{"formula": "monoclinic Ca3MgCrO6", "sg": "C2/c", "xc": "r²SCAN", "net magnetic moment μ [μ_B/atom]": 0.18}
{"formula": "orthorhombic MnFePtPd", "sg": "Pmmm", "case": "on the lattice of MnFePtNi", "xc": "r²SCAN+rVV10", "net magnetic moment μ [μ_B/atom]": 0.00}
{"formula": "pyrolusite (manganese(IV) oxide)", "case": "+2.4% biaxial strain in the (001) plane", "xc": "GGA-PBEsol", "net magnetic moment μ [μ_B/atom]": 0.00}
{"formula": "trigonal CdCuO2", "sg": "P3m1", "case": "+2.4% uniaxial strain along [0001]", "xc": "RPBE+D3", "net magnetic moment μ [μ_B/atom]": 0.17}
{"formula": "PtMn", "sg": "P4/mmm", "case": "-1% biaxial strain in the (110) plane", "xc": "GGA-PBEsol", "remark": "not the ground state", "net magnetic moment μ [μ_B/atom]": 2.11}
{"formula": "tetragonal Pb2CuTeO6", "sg": "I4/m", "case": "-1% biaxial strain in the (001) plane", "xc": "GGA-PBEsol", "net magnetic moment μ [μ_B/atom]": 0.10}
{"formula": "hexagonal Ru2Co3Ag5", "sg": "P-6m2", "xc": "GGA-PBEsol", "net magnetic moment μ [μ_B/atom]": 0.41}
{"formula": "triclinic Na2AgCoO3", "sg": "P-1", "xc": "r²SCAN", "net magnetic moment μ [μ_B/atom]": 0.00}
{"formula": "tetragonal MnCo6Pt", "sg": "P4/mmm", "case": "+1.5% biaxial strain in the (100) plane", "xc": "PBE+rVV10L", "net magnetic moment μ [μ_B/atom]": 1.44}
{"formula": "cubic K2AgFeF6", "sg": "Fm-3m", "xc": "GGA-PBE", "remark": "not the ground state", "net magnetic moment μ [μ_B/atom]": 0.50}
{"formula": "monoclinic Ru3Ir2Co", "sg": "C2/m", "case": "-0.5% biaxial strain in the (100) plane", "xc": "DFT-LDA", "net magnetic moment μ [μ_B/atom]": 0.00}
{"formula": "NiAs-type chromium(II) telluride", "case": "-3% biaxial strain in the (0001) plane", "xc": "r²SCAN", "net magnetic moment μ [μ_B/atom]": 1.89, "lab value": "unstrained CrTe (P63/mmc): saturation moment per atom 1.2 μB (extrapolated to 0 K)"}
{"formula": "rhombohedral Co3RuGeSi3", "sg": "R3", "xc": "GGA-PBE", "net magnetic moment μ [μ_B/atom]": 0.12}
{"formula": "orthorhombic iron monoboride", "sg": "Pnma", "xc": "GGA-PBEsol", "net magnetic moment μ [μ_B/atom]": 0.55, "lab value": "saturation moment per atom 0.56 μB (extrapolated to 0 K)"}
{"formula": "orthorhombic La2FeNiGa4", "sg": "Amm2", "case": "+3.6% biaxial strain in the (001) plane", "xc": "GGA-PBE", "net magnetic moment μ [μ_B/atom]": 0.28}
{"formula": "rhombohedral MnZnTi2O6", "sg": "R3", "xc": "GGA-PBEsol", "net magnetic moment μ [μ_B/atom]": 0.50}
{"formula": "tetragonal Sr2TiMnO6", "sg": "P4/mmm", "case": "+2.4% uniaxial strain along [110]", "xc": "GGA-PBE", "remark": "not the ground state", "net magnetic moment μ [μ_B/atom]": 0.30}
{"formula": "cubic NiTi2", "sg": "Fm-3m", "case": "on the lattice of NiCu2", "xc": "DFT-LDA", "net magnetic moment μ [μ_B/atom]": 0.00}
{"formula": "tetragonal Sr2ZrRuO6", "sg": "I4/m", "case": "at 3 GPa", "xc": "GGA-PBE", "net magnetic moment μ [μ_B/atom]": 0.20}
{"formula": "cubic Ru3Si", "sg": "Fm-3m", "xc": "r²SCAN", "net magnetic moment μ [μ_B/atom]": 0.72}
{"formula": "CoNiTi2O6", "sg": "R3", "case": "+1.2% uniaxial strain along [0001]", "xc": "r²SCAN", "remark": "not the ground state", "net magnetic moment μ [μ_B/atom]": 0.50}
{"formula": "rhombohedral Na2Ni3NbO8", "sg": "R-3m", "xc": "r²SCAN", "net magnetic moment μ [μ_B/atom]": 0.21}
{"formula": "Nb2VO6", "sg": "P42/mnm", "xc": "r²SCAN", "net magnetic moment μ [μ_B/atom]": 0.00}
{"formula": "SrFePt", "sg": "Imma", "case": "+2.4% uniaxial strain along [100]", "xc": "GGA-PBEsol", "net magnetic moment μ [μ_B/atom]": 0.88}
{"formula": "orthorhombic Cr3Fe3Sn2", "sg": "Amm2", "xc": "r²SCAN+rVV10", "remark": "doubtful", "net magnetic moment μ [μ_B/atom]": 0.99}
{"formula": "chromium diselenide", "case": "atomically thin sheet", "xc": "DFT-LDA", "net magnetic moment μ [μ_B/atom]": 0.70}
{"formula": "MnSe", "sg": "P63/mmc", "case": "+2.4% biaxial strain in the (11-20) plane", "xc": "GGA-PBE", "remark": "not the ground state", "net magnetic moment μ [μ_B/atom]": 2.03}
{"formula": "cubic Ru2FeSi", "sg": "Fm-3m", "xc": "DFT-LDA", "net magnetic moment μ [μ_B/atom]": 0.82}
{"formula": "hexagonal RuAg", "sg": "P-6m2", "xc": "DFT-LDA", "remark": "doubtful", "net magnetic moment μ [μ_B/atom]": 0.00}
{"formula": "hexagonal WVSe4", "sg": "P-6m2", "xc": "DFT-LDA", "net magnetic moment μ [μ_B/atom]": 0.12}
{"formula": "orthorhombic Fe4Co3Ni", "sg": "Cmmm", "xc": "GGA-PBEsol", "net magnetic moment μ [μ_B/atom]": 2.07}
{"formula": "monoclinic MnFe2Pd3Ni6", "sg": "Pm", "case": "-1.5% uniaxial strain along [001]", "xc": "GGA-PBEsol", "net magnetic moment μ [μ_B/atom]": 1.18}